Cu₂O₇Sr₄ (P2₁/c, monoclinic), p-type conduction
functional: r2SCAN+SOC
remark: The undoped crystal's own electrons and holes change the coefficient by 10 μV/K or more up to 10¹⁹ per cm³ at 900 K, and the second set's often at heavier doping and lower temperature too. Those values hang on the gap, and on giving electrons and holes the same relaxation time. r2SCAN usually makes a gap too narrow. HSE06 gives these bands a gap of 2.18 eV
absolute Seebeck coefficient S(T = 600 K) at doping level N = 1e+18 cm⁻³: 730 μV K⁻¹
absolute Seebeck coefficient S(T = 600 K) at doping level N = 1e+19 cm⁻³: 534 μV K⁻¹
absolute Seebeck coefficient S(T = 600 K) at doping level N = 1e+20 cm⁻³: 338 μV K⁻¹
absolute Seebeck coefficient S(T = 600 K) at doping level N = 1e+21 cm⁻³: 156 μV K⁻¹

Cu₃RbS₂ (C2/m, monoclinic), p-type conduction
functional: r2SCAN+SOC
remark: The undoped crystal's own electrons and holes change the coefficient by 10 μV/K or more up to 10¹⁹ per cm³ at 900 K, and the second set's often at heavier doping and lower temperature too. Those values hang on the gap, and on giving electrons and holes the same relaxation time. r2SCAN usually makes a gap too narrow. HSE06 gives these bands a gap of 1.54 eV
absolute Seebeck coefficient S(T = 600 K) at doping level N = 1e+18 cm⁻³: 677 μV K⁻¹
absolute Seebeck coefficient S(T = 600 K) at doping level N = 1e+19 cm⁻³: 484 μV K⁻¹
absolute Seebeck coefficient S(T = 600 K) at doping level N = 1e+20 cm⁻³: 286 μV K⁻¹
absolute Seebeck coefficient S(T = 600 K) at doping level N = 1e+21 cm⁻³: 101 μV K⁻¹

Ag6SbAsS6 (R3), holes
functional: HSE06+SOC
absolute Seebeck coefficient S(T = 600 K) at doping level N = 1e+18 cm⁻³: 509 μV K⁻¹
absolute Seebeck coefficient S(T = 600 K) at doping level N = 1e+19 cm⁻³: 313 μV K⁻¹
absolute Seebeck coefficient S(T = 600 K) at doping level N = 1e+20 cm⁻³: 136 μV K⁻¹

MgS₃Zn₂ (Imm2, orthorhombic), n-type carriers
functional: HSE06+SOC
absolute Seebeck coefficient S(T = 600 K) at doping level N = 1e+18 cm⁻³: -392 μV K⁻¹
absolute Seebeck coefficient S(T = 600 K) at doping level N = 1e+19 cm⁻³: -203 μV K⁻¹
absolute Seebeck coefficient S(T = 600 K) at doping level N = 1e+20 cm⁻³: -66 μV K⁻¹

B2 IrSc (Pm3̄m, cubic), n-type carriers
functional: r2SCAN+SOC
remark: The undoped crystal's own electrons and holes change the coefficient by 10 μV/K or more up to 10²¹ per cm³ at 300 K, up to 10²¹ at 600 K and up to 10²¹ at 900 K, and the second set's often at heavier doping and lower temperature too. Those values, of which some even have their sign reversed, hang on the overlap, and on giving electrons and holes the same relaxation time. HSE06 gives these bands no gap
absolute Seebeck coefficient S(T = 600 K) at doping level N = 1e+18 cm⁻³: 0 μV K⁻¹
absolute Seebeck coefficient S(T = 600 K) at doping level N = 1e+19 cm⁻³: 0 μV K⁻¹
absolute Seebeck coefficient S(T = 600 K) at doping level N = 1e+20 cm⁻³: -3 μV K⁻¹
absolute Seebeck coefficient S(T = 600 K) at doping level N = 1e+21 cm⁻³: -44 μV K⁻¹

AsO₅Sb (P2₁2₁2₁, orthorhombic), n-type carriers
functional: r2SCAN+SOC
absolute Seebeck coefficient S(T = 600 K) at doping level N = 1e+18 cm⁻³: -474 μV K⁻¹
absolute Seebeck coefficient S(T = 600 K) at doping level N = 1e+19 cm⁻³: -279 μV K⁻¹
absolute Seebeck coefficient S(T = 600 K) at doping level N = 1e+20 cm⁻³: -110 μV K⁻¹

orthorhombic AlCsH₄, p-type conduction
functional: r2SCAN+SOC
remark: The holes are so heavy that they may hop rather than move in bands, which the calculation assumes
absolute Seebeck coefficient S(T = 600 K) at doping level N = 1e+18 cm⁻³: 832 μV K⁻¹
absolute Seebeck coefficient S(T = 600 K) at doping level N = 1e+19 cm⁻³: 633 μV K⁻¹
absolute Seebeck coefficient S(T = 600 K) at doping level N = 1e+20 cm⁻³: 435 μV K⁻¹
absolute Seebeck coefficient S(T = 600 K) at doping level N = 1e+21 cm⁻³: 235 μV K⁻¹

BrNZn₂ (Pna2₁, orthorhombic), n-type carriers
functional: r2SCAN+SOC
absolute Seebeck coefficient S(T = 600 K) at doping level N = 1e+18 cm⁻³: -400 μV K⁻¹
absolute Seebeck coefficient S(T = 600 K) at doping level N = 1e+19 cm⁻³: -210 μV K⁻¹
absolute Seebeck coefficient S(T = 600 K) at doping level N = 1e+20 cm⁻³: -69 μV K⁻¹

LuO₄Y (Cm, monoclinic), p-type conduction
functional: r2SCAN+SOC
absolute Seebeck coefficient S(T = 600 K) at doping level N = 1e+18 cm⁻³: 788 μV K⁻¹
absolute Seebeck coefficient S(T = 600 K) at doping level N = 1e+19 cm⁻³: 590 μV K⁻¹
absolute Seebeck coefficient S(T = 600 K) at doping level N = 1e+20 cm⁻³: 394 μV K⁻¹
absolute Seebeck coefficient S(T = 600 K) at doping level N = 1e+21 cm⁻³: 215 μV K⁻¹

LaMg₂N₄Ta (Pmn2₁, orthorhombic), n-type carriers
functional: r2SCAN+SOC
absolute Seebeck coefficient S(T = 600 K) at doping level N = 1e+18 cm⁻³: -512 μV K⁻¹
absolute Seebeck coefficient S(T = 600 K) at doping level N = 1e+19 cm⁻³: -316 μV K⁻¹
absolute Seebeck coefficient S(T = 600 K) at doping level N = 1e+20 cm⁻³: -138 μV K⁻¹
absolute Seebeck coefficient S(T = 600 K) at doping level N = 1e+21 cm⁻³: -55 μV K⁻¹

RbCu2VS4 (Ama2), electrons
functional: r2SCAN+SOC
remark: The undoped crystal's own electrons and holes change the coefficient by 10 μV/K or more up to 10¹⁹ per cm³ at 900 K, and the second set's often at heavier doping and lower temperature too. Those values hang on the gap, and on giving electrons and holes the same relaxation time. r2SCAN usually makes a gap too narrow. HSE06 gives these bands a gap of 2.13 eV; The electrons are so heavy that they may hop rather than move in bands, which the calculation assumes
absolute Seebeck coefficient S(T = 600 K) at doping level N = 1e+18 cm⁻³: -798 μV K⁻¹
absolute Seebeck coefficient S(T = 600 K) at doping level N = 1e+19 cm⁻³: -600 μV K⁻¹
absolute Seebeck coefficient S(T = 600 K) at doping level N = 1e+20 cm⁻³: -402 μV K⁻¹
absolute Seebeck coefficient S(T = 600 K) at doping level N = 1e+21 cm⁻³: -207 μV K⁻¹

Ba₂LiSi₃ (Fddd, orthorhombic), p-type conduction
functional: r2SCAN+SOC
remark: The undoped crystal's own electrons and holes change the coefficient by 10 μV/K or more up to 10¹⁹ per cm³ at 300 K, up to 10²⁰ at 600 K and up to 10²¹ at 900 K, and the second set's often at heavier doping and lower temperature too. Those values, of which some even have their sign reversed, hang on the gap, and on giving electrons and holes the same relaxation time. r2SCAN usually makes a gap too narrow. HSE06 gives these bands a gap of 0.35 eV
absolute Seebeck coefficient S(T = 600 K) at doping level N = 1e+18 cm⁻³: -104 μV K⁻¹
absolute Seebeck coefficient S(T = 600 K) at doping level N = 1e+19 cm⁻³: -61 μV K⁻¹
absolute Seebeck coefficient S(T = 600 K) at doping level N = 1e+20 cm⁻³: 188 μV K⁻¹
absolute Seebeck coefficient S(T = 600 K) at doping level N = 1e+21 cm⁻³: 90 μV K⁻¹

AgLaO₂ (P6₃/mmc, hexagonal), n-type carriers
functional: r2SCAN+SOC
absolute Seebeck coefficient S(T = 600 K) at doping level N = 1e+18 cm⁻³: -609 μV K⁻¹
absolute Seebeck coefficient S(T = 600 K) at doping level N = 1e+19 cm⁻³: -413 μV K⁻¹
absolute Seebeck coefficient S(T = 600 K) at doping level N = 1e+20 cm⁻³: -236 μV K⁻¹
absolute Seebeck coefficient S(T = 600 K) at doping level N = 1e+21 cm⁻³: -114 μV K⁻¹

S₃SeSn₂ (Cm, monoclinic), n-type carriers
functional: r2SCAN+SOC
absolute Seebeck coefficient S(T = 600 K) at doping level N = 1e+18 cm⁻³: -638 μV K⁻¹
absolute Seebeck coefficient S(T = 600 K) at doping level N = 1e+19 cm⁻³: -440 μV K⁻¹
absolute Seebeck coefficient S(T = 600 K) at doping level N = 1e+20 cm⁻³: -247 μV K⁻¹
absolute Seebeck coefficient S(T = 600 K) at doping level N = 1e+21 cm⁻³: -88 μV K⁻¹

HgCdTe2 (R3m), electrons
functional: HSE06+SOC
absolute Seebeck coefficient S(T = 600 K) at doping level N = 1e+18 cm⁻³: -189 μV K⁻¹
absolute Seebeck coefficient S(T = 600 K) at doping level N = 1e+19 cm⁻³: -78 μV K⁻¹

HfPtSi (Pnma, orthorhombic), n-type carriers
functional: HSE06+SOC
absolute Seebeck coefficient S(T = 600 K) at doping level N = 1e+18 cm⁻³: -13 μV K⁻¹
absolute Seebeck coefficient S(T = 600 K) at doping level N = 1e+19 cm⁻³: -15 μV K⁻¹
absolute Seebeck coefficient S(T = 600 K) at doping level N = 1e+20 cm⁻³: -35 μV K⁻¹
absolute Seebeck coefficient S(T = 600 K) at doping level N = 1e+21 cm⁻³: -42 μV K⁻¹

Cu₃NaTe₂ (R3̄m, rhombohedral), n-type carriers
functional: r2SCAN+SOC
remark: The undoped crystal's own electrons and holes change the coefficient by 10 μV/K or more up to 10¹⁸ per cm³ at 600 K and up to 10¹⁹ at 900 K, and the second set's often at heavier doping and lower temperature too. Those values hang on the gap, and on giving electrons and holes the same relaxation time. r2SCAN usually makes a gap too narrow. HSE06 gives these bands a gap of 0.79 eV
absolute Seebeck coefficient S(T = 600 K) at doping level N = 1e+18 cm⁻³: -309 μV K⁻¹
absolute Seebeck coefficient S(T = 600 K) at doping level N = 1e+19 cm⁻³: -164 μV K⁻¹
absolute Seebeck coefficient S(T = 600 K) at doping level N = 1e+20 cm⁻³: -135 μV K⁻¹

2H-I₂Pb, p-type conduction
functional: r2SCAN+SOC
absolute Seebeck coefficient S(T = 600 K) at doping level N = 1e+18 cm⁻³: 670 μV K⁻¹
absolute Seebeck coefficient S(T = 600 K) at doping level N = 1e+19 cm⁻³: 474 μV K⁻¹
absolute Seebeck coefficient S(T = 600 K) at doping level N = 1e+20 cm⁻³: 292 μV K⁻¹
absolute Seebeck coefficient S(T = 600 K) at doping level N = 1e+21 cm⁻³: 143 μV K⁻¹

CaO₈Sr₂V₂ (R3̄m, rhombohedral), p-type conduction
functional: r2SCAN+SOC
absolute Seebeck coefficient S(T = 600 K) at doping level N = 1e+18 cm⁻³: 822 μV K⁻¹
absolute Seebeck coefficient S(T = 600 K) at doping level N = 1e+19 cm⁻³: 624 μV K⁻¹
absolute Seebeck coefficient S(T = 600 K) at doping level N = 1e+20 cm⁻³: 426 μV K⁻¹
absolute Seebeck coefficient S(T = 600 K) at doping level N = 1e+21 cm⁻³: 229 μV K⁻¹

rock-salt LaN, n-type carriers
functional: r2SCAN+SOC
remark: The undoped crystal's own electrons and holes change the coefficient by 10 μV/K or more up to 10¹⁹ per cm³ at 300 K, up to 10²⁰ at 600 K and up to 10²⁰ at 900 K, and the second set's often at heavier doping and lower temperature too. Those values hang on the gap, and on giving electrons and holes the same relaxation time. r2SCAN usually makes a gap too narrow. HSE06 gives these bands a gap of 0.65 eV
absolute Seebeck coefficient S(T = 600 K) at doping level N = 1e+18 cm⁻³: -82 μV K⁻¹
absolute Seebeck coefficient S(T = 600 K) at doping level N = 1e+19 cm⁻³: -115 μV K⁻¹
absolute Seebeck coefficient S(T = 600 K) at doping level N = 1e+20 cm⁻³: -151 μV K⁻¹
absolute Seebeck coefficient S(T = 600 K) at doping level N = 1e+21 cm⁻³: -54 μV K⁻¹

CsS₂Tb (R3̄m, rhombohedral), p-type conduction
functional: hybrid DFT (HSE06)
absolute Seebeck coefficient S(T = 600 K) at doping level N = 1e+18 cm⁻³: 679 μV K⁻¹
absolute Seebeck coefficient S(T = 600 K) at doping level N = 1e+19 cm⁻³: 482 μV K⁻¹
absolute Seebeck coefficient S(T = 600 K) at doping level N = 1e+20 cm⁻³: 289 μV K⁻¹
absolute Seebeck coefficient S(T = 600 K) at doping level N = 1e+21 cm⁻³: 136 μV K⁻¹

Se₂Zr (R3̄m, rhombohedral), n-type carriers
functional: r2SCAN+SOC
remark: The undoped crystal's own electrons and holes change the coefficient by 10 μV/K or more up to 10¹⁹ per cm³ at 600 K and up to 10¹⁹ at 900 K, and the second set's often at heavier doping and lower temperature too. Those values hang on the gap, and on giving electrons and holes the same relaxation time. r2SCAN usually makes a gap too narrow. HSE06 gives these bands a gap of 0.71 eV
absolute Seebeck coefficient S(T = 600 K) at doping level N = 1e+18 cm⁻³: -206 μV K⁻¹
absolute Seebeck coefficient S(T = 600 K) at doping level N = 1e+19 cm⁻³: -409 μV K⁻¹
absolute Seebeck coefficient S(T = 600 K) at doping level N = 1e+20 cm⁻³: -236 μV K⁻¹
absolute Seebeck coefficient S(T = 600 K) at doping level N = 1e+21 cm⁻³: -88 μV K⁻¹

ZnPtTeO6 (P-31c), holes
functional: HSE06+SOC
absolute Seebeck coefficient S(T = 600 K) at doping level N = 1e+18 cm⁻³: 828 μV K⁻¹
absolute Seebeck coefficient S(T = 600 K) at doping level N = 1e+19 cm⁻³: 630 μV K⁻¹
absolute Seebeck coefficient S(T = 600 K) at doping level N = 1e+20 cm⁻³: 431 μV K⁻¹
absolute Seebeck coefficient S(T = 600 K) at doping level N = 1e+21 cm⁻³: 231 μV K⁻¹

Be₈Na₆O₁₁ (P1̄, triclinic), n-type carriers
functional: HSE06+SOC
absolute Seebeck coefficient S(T = 600 K) at doping level N = 1e+18 cm⁻³: -513 μV K⁻¹
absolute Seebeck coefficient S(T = 600 K) at doping level N = 1e+19 cm⁻³: -317 μV K⁻¹
absolute Seebeck coefficient S(T = 600 K) at doping level N = 1e+20 cm⁻³: -139 μV K⁻¹

Cd₃Te₄Zn (P4̄3m, cubic), n-type carriers
functional: HSE06+SOC
absolute Seebeck coefficient S(T = 600 K) at doping level N = 1e+18 cm⁻³: -298 μV K⁻¹
absolute Seebeck coefficient S(T = 600 K) at doping level N = 1e+19 cm⁻³: -127 μV K⁻¹

C₄H₈Cl₂GeO₂ (C2/c, monoclinic), p-type conduction
functional: HSE06+SOC
absolute Seebeck coefficient S(T = 600 K) at doping level N = 1e+18 cm⁻³: 758 μV K⁻¹
absolute Seebeck coefficient S(T = 600 K) at doping level N = 1e+19 cm⁻³: 560 μV K⁻¹
absolute Seebeck coefficient S(T = 600 K) at doping level N = 1e+20 cm⁻³: 362 μV K⁻¹
absolute Seebeck coefficient S(T = 600 K) at doping level N = 1e+21 cm⁻³: 168 μV K⁻¹

delafossite LuAgO2 (R-3m), holes
functional: HSE06+SOC
absolute Seebeck coefficient S(T = 600 K) at doping level N = 1e+18 cm⁻³: 785 μV K⁻¹
absolute Seebeck coefficient S(T = 600 K) at doping level N = 1e+19 cm⁻³: 586 μV K⁻¹
absolute Seebeck coefficient S(T = 600 K) at doping level N = 1e+20 cm⁻³: 389 μV K⁻¹
absolute Seebeck coefficient S(T = 600 K) at doping level N = 1e+21 cm⁻³: 198 μV K⁻¹

BPSe₄ (I4̄, tetragonal), n-type carriers
functional: r2SCAN+SOC
absolute Seebeck coefficient S(T = 600 K) at doping level N = 1e+18 cm⁻³: -590 μV K⁻¹
absolute Seebeck coefficient S(T = 600 K) at doping level N = 1e+19 cm⁻³: -393 μV K⁻¹
absolute Seebeck coefficient S(T = 600 K) at doping level N = 1e+20 cm⁻³: -201 μV K⁻¹
absolute Seebeck coefficient S(T = 600 K) at doping level N = 1e+21 cm⁻³: -56 μV K⁻¹

BaRu2Ge2 (Fddd), holes
functional: r2SCAN+SOC
remark: The undoped crystal's own electrons and holes change the coefficient by 10 μV/K or more up to 10²¹ per cm³ at 300 K, up to 10²¹ at 600 K and up to 10²¹ at 900 K, and the second set's often at heavier doping and lower temperature too. Those values hang on the overlap, and on giving electrons and holes the same relaxation time. HSE06 gives these bands no gap
absolute Seebeck coefficient S(T = 600 K) at doping level N = 1e+18 cm⁻³: 30 μV K⁻¹
absolute Seebeck coefficient S(T = 600 K) at doping level N = 1e+19 cm⁻³: 31 μV K⁻¹
absolute Seebeck coefficient S(T = 600 K) at doping level N = 1e+20 cm⁻³: 33 μV K⁻¹
absolute Seebeck coefficient S(T = 600 K) at doping level N = 1e+21 cm⁻³: 40 μV K⁻¹

BeP₂ (P2₁/c, monoclinic), p-type conduction
functional: HSE06+SOC
absolute Seebeck coefficient S(T = 600 K) at doping level N = 1e+18 cm⁻³: 594 μV K⁻¹
absolute Seebeck coefficient S(T = 600 K) at doping level N = 1e+19 cm⁻³: 396 μV K⁻¹
absolute Seebeck coefficient S(T = 600 K) at doping level N = 1e+20 cm⁻³: 203 μV K⁻¹
absolute Seebeck coefficient S(T = 600 K) at doping level N = 1e+21 cm⁻³: 59 μV K⁻¹

27R-CSi, p-type conduction
functional: HSE06+SOC
absolute Seebeck coefficient S(T = 600 K) at doping level N = 1e+18 cm⁻³: 679 μV K⁻¹
absolute Seebeck coefficient S(T = 600 K) at doping level N = 1e+19 cm⁻³: 481 μV K⁻¹
absolute Seebeck coefficient S(T = 600 K) at doping level N = 1e+20 cm⁻³: 287 μV K⁻¹
absolute Seebeck coefficient S(T = 600 K) at doping level N = 1e+21 cm⁻³: 121 μV K⁻¹

InO₃Ta (C2/m, monoclinic), p-type conduction
functional: r2SCAN+SOC
absolute Seebeck coefficient S(T = 600 K) at doping level N = 1e+18 cm⁻³: 745 μV K⁻¹
absolute Seebeck coefficient S(T = 600 K) at doping level N = 1e+19 cm⁻³: 547 μV K⁻¹
absolute Seebeck coefficient S(T = 600 K) at doping level N = 1e+20 cm⁻³: 348 μV K⁻¹
absolute Seebeck coefficient S(T = 600 K) at doping level N = 1e+21 cm⁻³: 146 μV K⁻¹